First-principles data

Task: estimate the SevenNet-0 (machine-learned potential) result for PtNiGeSi [Pmm2].
Answer: heat of formation -0.4 eV atom⁻¹

Task: estimate the PBEsol result for ordered In0.75Ga0.25P [P-43m].
Answer: frequency of the highest optical mode at Γ in the computed cell 327.4 cm⁻¹ and mixing enthalpy with respect to F-43m InP and F-43m GaP 15.90 meV atom⁻¹

Q: What does r2SCAN+D3(BJ) give for MgTiGa6 [P4/mmm]?
A: The electronic DOS in a window of about ±0.2 eV centered on the Fermi energy is 0.353 states/eV per atom.

Q: What does r2SCAN+D3(BJ) give for NaGaH4 [Cmcm] (remark: without LO-TO splitting)?
A: The highest phonon wavenumber at q = 0 (without LO–TO splitting) is 1928 cm⁻¹.

Task: estimate the HSE06 result for LuTaO4 [P2/c] (remark: without LO-TO splitting).
Answer: highest phonon wavenumber at q = 0 (without LO–TO splitting) 832 cm⁻¹

Q: What does PBEsol give for Ti3Ni2PdGe3 [Amm2]?
A: The heat of formation is -0.7 eV atom⁻¹.

Q: What does r2SCAN+D4 give for KInO2 [P63/mmc]?
A: The cell volume per atom is 14 A^3/atom.

Q: What does vdW-DF-C09 give for ZnC2N2S2 [C2/m]?
A: The electron effective mass is 1.08 m_e.

Q: What does r2SCAN give for Al5P2AsN2 [I-4m2] (at 6 GPa) (remark: doubtful: two programs disagree under PBEsol)?
A: The linear birefringence (e-ray index minus o-ray index) is 0.091.

Task: estimate the HSE06 result for GaBPSb [I212121].
Answer: theoretical VBM–CBM gap 0.7 eV

Q: What does LDA give for PbHgBr2I2 [C2/m]?
A: The lowest optical-branch frequency at the BZ center (negative for an imaginary mode) is 25.77 cm⁻¹.

Q: What does PBEsol give for MgHgSe2 [P-4m2] (+1.2% biaxial strain in the (001) plane) (remark: without LO-TO splitting)?
A: The highest phonon wavenumber at q = 0 (without LO–TO splitting) is 277 cm⁻¹.

Task: estimate the rVV10 result for Ca2CuZn [R3m].
Answer: heat of formation -0.2 eV atom⁻¹

Task: estimate the PBEsol result for ordered LiGe0.5Si0.5S2 [Fmm2].
Answer: cell volume per atom 20 A^3/atom

Q: What does r2SCAN+SOC give for Ti4As5 [I4/m]?
A: The theoretical VBM–CBM gap is 0.0 eV.

Q: What does PBEsol give for Fe7Ga [Fm-3m] (remark: doubtful: the cell isn't fully relaxed)?
A: The elastic stiffness constant C44 is 109.4 GPa, the largest local spin magnetic moment μ_spin is 1.939 μ_B, the Poisson's ratio (Hill) is 0.179, the polycrystalline longitudinal elastic wave velocity vl is 4.379 km/s, the transverse elastic wave velocity in the polycrystal is 2.739 km/s and the Debye temperature (elastic) is 405.4 K.